## CuAl7Ti8N16 (P-1), (031) surface
r²SCAN results
WF: 2.90 eV

## Sc5As3 (Pnma)
r²SCAN results
specific surface energy of the easiest face in its most favourable termination: 1.11 J/m2
WF of the most easily formed facet in its most stable termination: 3.59 eV

## MnTi₃B₄(001) (Pmmm, #47)
r²SCAN results
surface energy γ: 2.13 J/m2

## InHfRh₂(110) (I4/mmm, #139)
r²SCAN results
WF: 3.95 eV

## Ti₄GeSb₂ (I4/mcm, #140)
r²SCAN results
volume per atom: 19.0 A^3/atom

## Ir₈TaAs₂₃(010) (Pm, #6)
r²SCAN results
remark: may be polar
surface energy γ: 1.11 J/m2

## LaNi (Cmcm)
r2SCAN+rVV10 results
volume per atom: 22.3 A^3/atom

## GaFeTeO₆ (P3̄1c, #163)
r2SCANh results
site magnetic moment (max.): 4.10 μ_B
saturation magnetization: 0.00 T
energy of the lowest non-ferromagnetic order relative to the ferromagnetic state: -21 meV per magnetic atom